orthorhombic B4CrZr (Cmmm, #65) was studied in r²SCAN, where its 11 component of the elastic stiffness tensor in Voigt notation equals 612 GPa, its 12 component of the elastic stiffness tensor in Voigt notation equals 72.4 GPa, its 13 component of the elastic stiffness tensor in Voigt notation equals 104 GPa, its 22 component of the elastic stiffness tensor in Voigt notation equals 592 GPa, its 23 component of the elastic stiffness tensor in Voigt notation equals 112 GPa and its 33 component of the elastic stiffness tensor in Voigt notation equals 455 GPa. Within r²SCAN, tetragonal B2GaRu5W2 (P4/mbm, #127) is found to have an imaginary part of the dielectric constant due to interband transitions at 3 eV of 24 and an imaginary part of the dielectric constant due to interband transitions at 5 eV of 16. AgZnGa3 (Cmcm) was studied in r²SCAN, where its cell volume per atom equals 17.7 Å3/atom. Within r²SCAN, monoclinic Cs8HfMo6O24 (C2/m, #12) is found to have a DOS effective mass md* of the conduction band of 9.5 m_e, a conduction-band effective DOS at 300 K of 7.4e+20 cm⁻³, an energy offset of the second conduction band from the first of 0.00 eV, a mh* (DOS) of 13 m_e, a 300 K effective density of valence-band states NV of 1.1e+21 cm⁻³ and an energy separation between the two highest valence bands of 0.07 eV. tetragonal GeRu2V (P4/mmm, #123) was studied in r²SCAN, where its number of 4p electrons per germanium atom in filled states equals 2.7 and its Ge 4p-band center vs. EF (occupied states) equals -4.97 eV. Within r²SCAN, Sc8PdAu2 (C2/m) is found to have a 44 component of the elastic stiffness tensor in Voigt notation of 53.3 GPa, a 55 component of the elastic stiffness tensor in Voigt notation of 23.6 GPa, a 66 component of the elastic stiffness tensor in Voigt notation of 49.3 GPa, a 15 component of the elastic stiffness tensor in Voigt notation of -6.8 GPa, a 25 component of the elastic stiffness tensor in Voigt notation of 0.8 GPa and a 35 component of the elastic stiffness tensor in Voigt notation of -5.3 GPa. Within HSE, monoclinic CoSc3Si3 (C2/m, #12) is found to have a largest sphere-integrated Co moment magnitude of 1.22 Bohr magnetons. Within r²SCAN, tetragonal Ag2Ca2La (P4/mbm, #127) is found to have a reflectivity at 450 nm of 58 %, a reflectivity at 550 nm of 58 %, a reflectivity at 633 nm of 59 % and a reflectivity at 650 nm of 58 %.